Cu2MoO4 (Fd-3m) by HSE06 (remark: doubtful) → CBM effective mass 1.78 mₑ
Li3PO4 (Pnma) by PBEsol → CBM effective mass 0.62 mₑ